First-principles data

When a neutral vacant B site (Va_B) (site 5 of 7) in B7P4AsSb2 [Cm, monoclinic] (pure-element reservoirs, 28-atom supercell) is calculated with PET-OMat-S+D3(BJ) (machine-learned potential), the formation energy is 1.17 eV. We ran r2SCAN meta-GGA on an O atom occupying a N lattice site (O_N) (next to 3 W and 3 Y) in YWN2 [Pnma, orthorhombic] (1-in-16 replacement) and found that its lattice parameter a is 5.720 Å, its lattice constant b is 3.195 Å, its unit-cell edge length c is 10.48 Å, its average distance from the impurity site to the 6 nearest atoms is 2.313 Å and its ΔV/V (per-atom volumes) is 0.059 %.